Computed values

When a free-standing (101) slab of tetragonal (P42/nmc) HfO2 with 6 cation layers (indexing cell 3.6 × 3.6 × 5.2 Å, adsorbates: none, defects per 45 Å² cell: 1 Ca_Hf and 1 V_O, dopant location: middle layers) is calculated with r2SCAN+rVV10 (remark: not checked against measurements; the doped film is only metastable; the k-mesh can miss a band edge), the surface ionization potential on the side where the vacuum level lies higher is 7.15 eV, the surface ionization potential on the side where the vacuum level lies lower is 6.91 eV, the electron affinity referenced to the higher of the slab's two vacuum levels is 2.55 eV, the depth of the conduction band minimum below the lower of the two surface vacuum levels is 2.31 eV and the calculated band gap (counting any surface states) is 4.60 eV.

We ran HSE06 on r2SCAN+rVV10 geometries on C2/m β-Ga2O3 as a free-standing (-201) film of 4 cation layers (hkl relative to a 12.2 Å × 3.0 Å × 5.8 Å cell, unpassivated) (remark: not checked against measurements; the film left that phase as it relaxed, and what it became depends on the search; the k-mesh can miss a band edge) and found that its two-surface average ionization energy (IE) is 8.82 eV, its electron affinity averaged over both surfaces is 4.45 eV and its calculated band gap (counting any surface states) is 4.36 eV.